Computed values

When tetragonal zircon BiVO4 (space group I41/amd) is calculated with HSE06 hybrid DFT, the theoretical band gap is 3.85 eV.

We ran HSE06 hybrid DFT on the (010) surface of orthorhombic Al2 As2 Ga1 Sb1 (space group Imm2, orthorhombic) (12.4 Å film) and found that its theoretical band gap is 1.21 eV.

We ran GW (G₀W₀@r²SCAN) on Sr3TaN3 (space group Cmcm) and found that its theoretical band gap is 1.94 eV.

We ran r2SCAN meta-GGA on the (110) surface of tetragonal La5 Pt1 Zn4 (space group P4/mmm, tetragonal) (7.8 Å film) and found that its theoretical band gap is 0.00 eV.